crystal; symmetry; case; method; remark; EA [eV]
Ga4NP2Sb (11-20); No. 156; slab thickness = 3.8 Å; HSE06 hybrid DFT; -; 3.3
CuScOS (100); No. 129; slab thickness = 12.6 Å; DFT-LDA; -; 3.3
Cu3YLa2O6 (110); No. 12; slab thickness = 7.2 Å; HSE06 hybrid DFT; -; 1.3
ThNa2F6 (10-10); No. 150; slab thickness = 15.6 Å; HISS; -; 0.7
Sn3S4Se2; -; neutral S-on-Se antisite in a sheet, 36-atom cell; r2SCAN meta-GGA; doubtful; 5.1
MgHN (110); No. 40; slab thickness = 7.0 Å; WC; -; 2.5
TaMoReS6; Cm; sheet, 2 layers; rev-vdW-DF2; doubtful; 4.7
Sc2S2Te; Immm; (010) surface, 10.1 Å film; DFT-LDA; -; 4.6
CaOCl; No. 12; isolated sheet, 2 layers thick; HSE06+D3; -; 3.3
GaCrAg2F8 (010); No. 65; slab thickness = 11.4 Å; r2SCAN meta-GGA; -; 4.3
Ca2Ti3O8; C2/m; (110) surface, 15.7 Å film; BEEF-vdW; -; 3.5
BSe; No. 164; isolated sheet, 2 layers thick; HSE06+D3; -; 2.5
GeTe2 (110); No. 122; slab thickness = 12.4 Å; BEEF-vdW; -; 5.0
PdTe5 (100); No. 10; slab thickness = 5.1 Å; DFT (PBEsol); -; 4.8
Mg3SeTe2 (010); No. 9; slab thickness = 13.3 Å; HSEsol; -; 3.2
VTeI; P21/m; sheet, 1 layer; rSCAN; -; 4.6
Ga2SiS (110); No. 122; slab thickness = 5.9 Å; HSE06 hybrid DFT; -; 4.6
SnPbS2; -; (10-10)-oriented slab, roughly 8 Å in thickness, a {211} face of the cubic parent, outermost lead substituted with mercury; HSE06 hybrid DFT; -; 4.2
LaCN2F; Cmcm; (100) surface, 7.7 Å film; r2SCAN meta-GGA; -; 1.7
InSbSe3; No. 36; isolated sheet, layer number N = 1; HSE06+D3; -; 4.6
CsRbBr2F2; I4mm; (100) surface, 8.3 Å film; DFT (PBEsol); -; 3.0
wolframite-type WMgO4 (001); -; slab thickness = 9.9 Å; LAK; -; 4.0
AlGa4PSb4 (11-20); No. 160; slab thickness = 8.5 Å; DFT (PBEsol); -; 4.1
ZrHfSSe3; No. 8; isolated sheet, 3 layers thick; HSE06+D3; doubtful; 5.1